[GFN1-xTB (tight binding)] CuAgBr2 in P-4m2: maximum zone-centre vibrational frequency of the computational cell = 180.3 1/cm
[r²SCAN+D4] Sb4SSe2Te3 in Cm, sheet, 3 layers (remark: doubtful): ionization potential (IP) = 5.2 eV